{"compound": "CuCd6", "space_group": "No. 148", "method": "HSE12s", "theoretical E_gap [eV]": 0.00}
{"compound": "SrGeS2", "space_group": "No. 123", "method": "HSE06", "theoretical E_gap [eV]": 1.17}
{"compound": "quartz-type GeO2", "system": "uniaxial strain ε = -2% along [0001]", "method": "HSE06", "theoretical E_gap [eV]": 5.53, "experimental value": "unstrained GeO2 (hexagonal, quartz type, P3121): band gap = 6.6 eV"}
{"compound": "Ti2MnIr2PdAl2", "space_group": "P-4m2", "method": "HSE06", "theoretical E_gap [eV]": 0.00}